Calculated properties

Crystal & System & Method & Remark & In 3d binding energy shift from the defect-free crystal in the initial-state approximation, for one atom 2.9 Å from the defect centre (lower value of 2 site types at this distance) [eV] & In 3d BE shift vs. defect-free bulk in the initial-state approximation (single atom 2.9 Å from the defect centre, higher-valued of 2 environments at this distance) [eV] & ΔEB(In 3d) w.r.t. perfect bulk (initial-state approx., 1 atom, 3.2 Å from defect center) [eV] & ΔEB(In 3d) w.r.t. perfect bulk (initial-state approx., 1 atom, 3.8 Å from defect center) [eV] \\
\hline
cubic In2O3 & Mo–O defect pair (Mo(In)–O(i)), net charge +1, at the In lattice position having 6 O atoms 2.13 to 2.23 Å away & r2SCAN & such values missed their lab check, which had only other elements & 0.29 & 0.35 & 0.59 & 0.58 \\